Simulation summary

gaseous SbI3⁻, doublet, anion of: antimony triiodide
functional: ωB97X-D3(BJ)
Hirshfeld charge q(Sb): 0.13 e
lowest Hirshfeld (stockholder) charge at any one iodine centre: -0.46 e
most positive Hirshfeld charge on a single I atom: -0.22 e
Hirshfeld spin population ρ_spin(Sb): 0.78
lowest Hirshfeld spin population on a single I atom: 0.07
highest I Hirshfeld spin population: 0.08

gaseous SbMe2⁻, singlet, anion of: dimethylantimony
functional: ωB97X-D3(BJ)
Hirshfeld charge q(Sb): -0.46 e
q_Hirshfeld per Me ligand: -0.27 e

gaseous SbCl2(NHMe)⁻, doublet, anion of: dichloro(methylamido)antimony
functional: ωB97X-D3(BJ)
Hirshfeld charge q(Sb): 0.18 e
lowest Hirshfeld (stockholder) charge at any one chlorine centre: -0.49 e
most positive Hirshfeld charge on a single Cl atom: -0.43 e
Hirshfeld charge on the methylamido ligand: -0.26 e
Hirshfeld spin population ρ_spin(Sb): 0.79
Hirshfeld spin on each Cl: 0.04

gaseous Sb(iPr)Cl2⁺, doublet, cation of: dichloro(isopropyl)antimony
functional: ωB97X-D3(BJ)
Hirshfeld charge q(Sb): 0.66 e
Hirshfeld partial charge of the i-Pr group: 0.41 e
Hirshfeld charge on each Cl atom: -0.04 e
Hirshfeld spin population ρ_spin(Sb): 0.40
Hirshfeld spin population on the isopropyl ligand: 0.48
Hirshfeld spin on each Cl: 0.06

gaseous SbF2Br, name: bromodifluoroantimony
functional: ωB97X-D3(BJ)
Hirshfeld charge q(Sb): 0.63 e
Hirshfeld charge on each F atom: -0.25 e
Hirshfeld charge q(Br): -0.13 e

gaseous SbCl2(OMe)⁻, doublet, anion of: dichloro(methoxo)antimony
functional: ωB97X-D3(BJ)
Hirshfeld charge q(Sb): 0.24 e
Hirshfeld charge on each Cl atom: -0.47 e
q_Hirshfeld(OMe): -0.31 e
Hirshfeld spin population ρ_spin(Sb): 0.81
Hirshfeld spin on each Cl: 0.06
OCH3 group spin population (Hirshfeld): 0.06

gaseous SbFBr2⁻, doublet, anion of: dibromofluoroantimony
functional: ωB97X-D3(BJ)
Hirshfeld charge q(Sb): 0.23 e
Hirshfeld charge q(F): -0.29 e
Hirshfeld charge on each Br atom: -0.47 e
Hirshfeld spin population ρ_spin(Sb): 0.84
Hirshfeld spin population ρ_spin(F): 0.05
Hirshfeld spin on each Br: 0.06

gaseous Sb(CF3)Cl2, name: dichloro(trifluoromethyl)antimony
functional: ωB97X-D3(BJ)
Hirshfeld charge q(Sb): 0.46 e
Hirshfeld charge on the CF₃ group: -0.15 e
Hirshfeld charge on each Cl atom: -0.15 e

gaseous SbH(NHMe)2, name: hydridobis(methylamido)antimony
functional: ωB97X-D3(BJ)
Hirshfeld charge q(Sb): 0.36 e
partial charge (Hirshfeld) of the lone H on central Sb: -0.06 e
Hirshfeld charge on each methylamido ligand: -0.15 e

gaseous SbFBr⁺, singlet, cation of: bromofluoroantimony
functional: ωB97X-D3(BJ)
Hirshfeld charge q(Sb): 1.01 e
Hirshfeld charge q(F): -0.16 e
Hirshfeld charge q(Br): 0.15 e

gaseous SbEt, name: ethylantimony
functional: ωB97X-D3(BJ)
Hirshfeld charge q(Sb): 0.10 e
sum of Hirshfeld atomic charges over the CH2CH3 ligand: -0.10 e
Hirshfeld spin population ρ_spin(Sb): 1.87
Hirshfeld spin population on the ethyl ligand: 0.13

gaseous SbH2(NEtMe)⁻, doublet, anion of: (ethylmethylamido)dihydridoantimony
functional: ωB97X-D3(BJ)
remark: the ion is at best metastable
Hirshfeld charge q(Sb): -0.20 e
lowest Hirshfeld charge on a terminal H atom bonded to the central Sb: -0.19 e
maximum partial charge (Hirshfeld) of any monatomic H ligand on the central Sb: -0.10 e
NMeEt ligand charge (Hirshfeld): -0.50 e
Hirshfeld spin population ρ_spin(Sb): 0.62
lowest integrated spin density of one terminal H on the central Sb (Hirshfeld partitioning): 0.01

gaseous SbH2(SMe)⁻, doublet, anion of: dihydrido(methanethiolato)antimony
functional: ωB97X-D3(BJ)
Hirshfeld charge q(Sb): -0.24 e
Hirshfeld net atomic charge of each hydrogen atom bonded only to the central antimony atom: -0.09 e
Hirshfeld charge on the methanethiolato ligand: -0.58 e
Hirshfeld spin population ρ_spin(Sb): 0.67
integrated spin density per monoatomic H ligand of the central Sb (Hirshfeld partitioning): 0.01
Hirshfeld spin population on the methanethiolato ligand: 0.31

gaseous SbEt2, name: diethylantimony
functional: ωB97X-D3(BJ)
Hirshfeld charge q(Sb): 0.17 e
q_Hirshfeld per Et ligand: -0.08 e
Hirshfeld spin population ρ_spin(Sb): 0.89
Hirshfeld spin population on each ethyl ligand: 0.06

gaseous SbF2⁺, singlet, cation of: antimony difluoride
functional: ωB97X-D3(BJ)
Hirshfeld charge q(Sb): 1.27 e
Hirshfeld charge on each F atom: -0.14 e

gaseous SbO(OH), name: hydroxooxoantimony
functional: ωB97X-D3(BJ)
Hirshfeld charge q(Sb): 0.63 e
partial charge (Hirshfeld) of the lone O on central Sb: -0.46 e
net Hirshfeld charge of the hydroxide ligand: -0.18 e

gaseous SbBr2(NH2), name: amidodibromoantimony
functional: ωB97X-D3(BJ)
Hirshfeld charge q(Sb): 0.45 e
lowest Hirshfeld (stockholder) charge at any one bromine centre: -0.20 e
most positive Hirshfeld charge on a single Br atom: -0.15 e
Hirshfeld charge of the amido ligand: -0.10 e

gaseous Sb(OEt)3⁺, doublet, rearranged, cation of: triethoxoantimony
functional: ωB97X-D3(BJ)
Hirshfeld charge q(Sb): 0.82 e
Hirshfeld spin population ρ_spin(Sb): 0.04

gaseous SbO(OH)2⁻, singlet, anion of: dihydroxooxoantimony
functional: ωB97X-D3(BJ)
Hirshfeld charge q(Sb): 0.28 e
partial charge (Hirshfeld) of the lone O on central Sb: -0.64 e
Hirshfeld q(OH) per ligand: -0.32 e

gaseous SbClBr2⁺, doublet, cation of: dibromochloroantimony
functional: ωB97X-D3(BJ)
Hirshfeld charge q(Sb): 0.67 e
Hirshfeld charge q(Cl): -0.03 e
Hirshfeld charge on each Br atom: 0.18 e
Hirshfeld spin population ρ_spin(Sb): 0.00
Hirshfeld spin population ρ_spin(Cl): -0.01
Hirshfeld spin on each Br: 0.50

gaseous SbH3⁺, doublet, cation of: antimony trihydride
functional: ωB97X-D3(BJ)
Hirshfeld charge q(Sb): 0.79 e
Hirshfeld charge on each H atom: 0.07 e
Hirshfeld spin population ρ_spin(Sb): 0.84
Hirshfeld spin on each H: 0.05

gaseous Sb(OEt), name: ethoxoantimony
functional: ωB97X-D3(BJ)
Hirshfeld charge q(Sb): 0.20 e
stockholder (Hirshfeld) charge on the EtO ligand: -0.21 e
Hirshfeld spin population ρ_spin(Sb): 1.80
ethoxy group spin population (Hirshfeld): 0.20

gaseous SbH2(NCO)⁺, doublet, cation of: dihydrido(isocyanato)antimony
functional: ωB97X-D3(BJ)
Hirshfeld charge q(Sb): 0.84 e
Hirshfeld charge on each H atom: 0.06 e
Hirshfeld charge on the isocyanato ligand: 0.03 e
Hirshfeld spin population ρ_spin(Sb): 0.62
Hirshfeld spin on each H: 0.08
Hirshfeld spin population on the isocyanato ligand: 0.22

gaseous SbH2Cl, name: chlorodihydridoantimony
functional: ωB97X-D3(BJ)
Hirshfeld charge q(Sb): 0.30 e
Hirshfeld charge on each H atom: -0.05 e
Hirshfeld charge q(Cl): -0.20 e

gaseous SbF3⁺, doublet, cation of: antimony trifluoride
functional: ωB97X-D3(BJ)
Hirshfeld charge q(Sb): 1.26 e
Hirshfeld charge on each F atom: -0.09 e
Hirshfeld spin population ρ_spin(Sb): 0.54
Hirshfeld spin on each F: 0.15

gaseous SbCl2I⁺, doublet, cation of: dichloroiodoantimony
functional: ωB97X-D3(BJ)
Hirshfeld charge q(Sb): 0.66 e
lowest Hirshfeld (stockholder) charge at any one chlorine centre: -0.04 e
most positive Hirshfeld charge on a single Cl atom: 0.00 e
Hirshfeld charge q(I): 0.38 e
Hirshfeld spin population ρ_spin(Sb): 0.00
lowest Hirshfeld spin population on a single Cl atom: 0.00

gaseous SbFCl⁺, singlet, cation of: chlorofluoroantimony
functional: ωB97X-D3(BJ)
Hirshfeld charge q(Sb): 1.08 e
Hirshfeld charge q(F): -0.15 e
Hirshfeld charge q(Cl): 0.07 e

gaseous SbS2⁻, singlet, anion of: antimony disulfide
functional: ωB97X-D3(BJ)
Hirshfeld charge q(Sb): 0.10 e
Hirshfeld charge on each S atom: -0.55 e

gaseous SbH2(NH2), name: amidodihydridoantimony
functional: ωB97X-D3(BJ)
Hirshfeld charge q(Sb): 0.27 e
lowest Hirshfeld charge on a terminal H atom bonded to the central Sb: -0.07 e
maximum partial charge (Hirshfeld) of any monatomic H ligand on the central Sb: -0.06 e
Hirshfeld charge of the amido ligand: -0.14 e

gaseous Sb(vinyl), name: vinylantimony
functional: ωB97X-D3(BJ)
Hirshfeld charge q(Sb): 0.13 e
sum of Hirshfeld atomic charges over the vinyl group: -0.12 e
Hirshfeld spin population ρ_spin(Sb): 1.81
vinyl Hirshfeld spin population: 0.19

gaseous SbH2(OMe)⁺, doublet, cation of: dihydrido(methoxo)antimony
functional: ωB97X-D3(BJ)
Hirshfeld charge q(Sb): 0.81 e
Hirshfeld net atomic charge of each hydrogen atom bonded only to the central antimony atom: 0.05 e
q_Hirshfeld(OMe): 0.08 e
Hirshfeld spin population ρ_spin(Sb): 0.57
integrated spin density per monoatomic H ligand of the central Sb (Hirshfeld partitioning): 0.09
OCH3 group spin population (Hirshfeld): 0.27

gaseous SbH⁻, doublet, anion of: antimony monohydride
functional: ωB97X-D3(BJ)
Hirshfeld charge q(Sb): -0.86 e
Hirshfeld charge q(H): -0.14 e
Hirshfeld spin population ρ_spin(Sb): 0.98
Hirshfeld spin population ρ_spin(H): 0.02